DFT results

SrMgHfTiO6 (Pmmm) | GGA-PBEsol (remark: doubtful) | m_h* (harmonic average over directions) 1.460 m₀
HfMoSeTe3 (P3m1), +1% biaxial strain in the (0001) plane | rev-vdW-DF2 | average DOS within approximately ±0.2 eV of the Fermi level 0.261 states/eV per atom | E(ε) − E(0) 1.485 meV atom⁻¹ | average in-plane stress (tensile positive) 1.099 GPa
Mn-Fe-Co-Ni compound MnFeCo2Ni4 (Pmm2), +0.5% uniaxial strain along [001] | MEAM (force field) | E(ε) − E(0) 0.145 meV atom⁻¹ | uniaxial stress σ (positive in tension) 0.834 GPa
gallium sulfide (GaS), freestanding sheet | PBE+D3 | CBM effective mass 0.21 m₀
strontium cerium oxide (SrCeO3) (P3m1), +1.6% biaxial strain in the (0001) plane | CHGNet 0.3.0 (machine-learned potential) | volume per atom 16 A^3/atom
Mn3Co3AsP2 (P-62m), +4.5% shear strain between [1-100] and [11-20] | GGA-PBE | magnetic moment per atom 1.0 Bohr magnetons per atom
Fe (Im-3m), +1.6% biaxial strain in the (001) plane | GGA-PBE | average DOS within approximately ±0.2 eV of the Fermi level 0.885 states/eV per atom | mean Fermi velocity ⟨v_F⟩ 4.352 10⁵ m/s | spin polarization ratio near the Fermi energy 46.13 % | maximum site-projected spin moment 2.108 μB; vs experimental value: unstrained Fe (bcc, Im-3m): ordered moment 2.2 μB (for Fe, 0 K, neutron diffraction)
indium aluminum phosphide (In4AlP5) (R3m), +2% uniaxial strain along [0001], other dimensions held | GGA-PBEsol | m_h* (harmonic average over directions) 0.157 m₀ | E(ε) − E(0) 3.899 meV atom⁻¹ | uniaxial stress σ (positive in tension) 2.564 GPa
lithium rhodium scandium oxide (Li2RhScO4) (P-3m1), at 2.5 GPa | SevenNet-0+D3(BJ) (machine-learned potential) | volume per atom 12 A^3/atom
SrMgDySbO6 (F-43m) | GGA-PBE | enthalpy of formation -2.2 eV/atom
BaAl2HfO6 (P4/mmm) | GGA-PBE | volume per atom 11 A^3/atom
zinc-blende ZnSe (F-43m) | SCAN | compression modulus 68 GPa; vs experimental value: bulk modulus 64.7 GPa (zincblende, low-temperature limit)
Cd3S2Te (P3m1), -3% biaxial strain in the (0001) plane | r²SCAN | volume per atom 27 A^3/atom
scandium indium nitride (Sc3InN4) (C2/m), C2/m order with 42% unlike pairs | AM05 (remark: doubtful: it includes the strain energy of another functional's geometry) | configurational energy relative to the ordered C2/m structure containing 46% unlike pairs 4.375 meV atom⁻¹
Sn5Si3 (P-43m) | GGA-PBEsol (remark: doubtful; without LO-TO splitting) | highest phonon wavenumber at q = 0 (without LO–TO splitting) 329 1/cm
HfGeN2 (P4/mmm) | PET-OMat-S (machine-learned potential) | enthalpy of formation -0.6 eV/atom
Pt3S2Se4 (P-3m1), +0.75% uniaxial strain along [11-20] | PBE+D3(BJ) (remark: doubtful) | average DOS within approximately ±0.2 eV of the Fermi level 0.180 states/eV per atom
rubidium magnesium fluoride (RbMgF3) (Pm-3m) | DFT-LDA | CBM effective mass 0.46 m₀
tantalum niobium nitride (TaNbN2) (Pmm2), +1% biaxial strain in the (010) plane | PET-OMat-S (machine-learned potential) | volume per atom 11 A^3/atom
barium strontium oxide (BaSrO2) (R-3m), +0.75% shear strain between [0001] and [11-20] | DFT-LDA | average nearest-neighbor distance ⟨d_NN⟩ 2.603 Å | smallest first-neighbour distance of oxygen 2.573 Å | first-shell O bond distance (max.) 2.712 Å
magnesium lead zinc sulfide (Mg3Pb3Zn2S8) (C2/m) | GGA-PBEsol (remark: doubtful: the cell isn't fully relaxed) | enthalpy of formation -0.8 eV/atom
indium aluminum nitride (InAlN2) (P3m1), +1% biaxial strain in the (0001) plane | r²SCAN+D3(BJ) | low-frequency dielectric constant 10
1T-HfSe2 (P-3m1) | DFT-LDA | compression modulus 47 GPa
gold indium oxide (AuInO2) (R-3m) | PBEsol+D3(BJ) (remark: doubtful: it includes the strain energy of another functional's geometry) | enthalpy of formation -1.0 eV/atom